Calculated properties

Crystal; Functional; Remark; hop frequency per pathway on the terrace at 25 °C [s⁻¹]; hop frequency per pathway on the terrace at 100 °C [s⁻¹]; hop frequency per pathway on the terrace at 250 °C [s⁻¹]; hop frequency per pathway on the terrace at 400 °C [s⁻¹]
a single Hf adatom at an A step (with a square microfacet) of Ag(111); transition-state theory on RPBE with r2SCAN+rVV10's prefactor; "the same calculation in r2SCAN+rVV10 missed its lab check on barriers; the adatom is metastable, as it's lower once it enters or rearranges the surface; only a scale, as the barrier is under 3 kT"; 9.4e+10; 1.6e+11; 3e+11; 4.2e+11